Computed values

* Na2Li4Co2O5 in Pmn2_1, orthorhombic: r2SCAN+U density 3.06 g/cm³, energy above competing phases 79 meV/atom
* LaYAl2O6 in Imm2: r²SCAN density 5.94 g/cm³, cohesive energy 6.83 eV/atom
* MgGeBi2 in R3m, rhombohedral: r2SCAN+rVV10 density 7.36 g/cm³, energy above competing phases 121 meV/atom, cohesive energy 2.75 eV/atom, states at Fermi level 0.29 per eV per atom
* Sb2SiTe5 in R-3m, rhombohedral: r2SCAN+rVV10 density 6.24 g/cm³, energy above competing phases 104 meV/atom, cohesive energy 2.89 eV/atom, states at Fermi level 0.26 per eV per atom
* PtSi2As4 in P-3, trigonal: r2SCAN+rVV10 density 6.18 g/cm³, energy above competing phases 74 meV/atom, cohesive energy 4.25 eV/atom
* RbTiTe2 in C2/c: r²SCAN density 4.06 g/cm³, energy above competing phases -2 meV/atom, cohesive energy 3.56 eV/atom
* Cu2Au4O3 in C2, monoclinic: r²SCAN density 13.43 g/cm³, energy above competing phases 44 meV/atom, cohesive energy 3.68 eV/atom, states at Fermi level 0.28 per eV per atom
* MnNiRhAl2 in I4mm: r²SCAN density 6.91 g/cm³, energy above competing phases 70 meV/atom, cohesive energy 4.77 eV/atom, states at Fermi level 0.46 per eV per atom
* CsCuFe2Se4 in Pma2, orthorhombic: r²SCAN density 4.35 g/cm³, energy above competing phases 20 meV/atom, cohesive energy 3.67 eV/atom
* NbCuAu3As2 in P-6, hexagonal, without spin polarization: r2SCAN+rVV10 density 12.04 g/cm³, cohesive energy 4.12 eV/atom, states at Fermi level 0.341 per eV per atom
* HfZnP in P2_1/m, monoclinic: r2SCAN+rVV10 density 9.03 g/cm³, energy above competing phases 79 meV/atom, cohesive energy 4.86 eV/atom, states at Fermi level 0.34 per eV per atom
* Fe2PdAg in P4/nmm, tetragonal: r²SCAN density 9.62 g/cm³, energy above competing phases 0 meV/atom, states at Fermi level 0.52 per eV per atom